First-principles data

Within r2SCAN+rVV10, the (112̄0)-plane 180° domain wall of wz-GaN ((11-20) armchair IDB, εxx = εyy = -4% with z ∥ c) is found to have a mean Ga bond length inside a domain of 1.906 Å, a d_mean(Ga) at the domain wall of 1.896 Å and a mean bond length of Ga at the moving wall's transition state of 1.891 Å.